First-principles data

| Crystal | Symmetry | Case | Method | Result |
|---|---|---|---|---|
| MgH2SeO5 | C2/c | on the lattice of MgH2SO5 | SevenNet-l3i5 (machine-learned potential) | lowest zone-center optical phonon frequency (negative if imaginary) 62.24 cm⁻¹ |
| MoSSe | P-3m1 | +3% uniaxial strain along [0001] | PBE+D3(BJ) | energy relative to the unstrained structure 2.424 meV atom⁻¹; uniaxial stress σ (positive in tension) 1.471 GPa |
| orthorhombic HfSrO3 | Amm2, No. 38 | at 10 GPa | GGA-PBEsol | volume 13.2 Å³/atom |
| hexagonal BiFeMn | P-62m, No. 189 | - | PET-OMat-S (machine-learned potential) | lowest zone-center optical phonon frequency (negative if imaginary) -53.87 cm⁻¹ |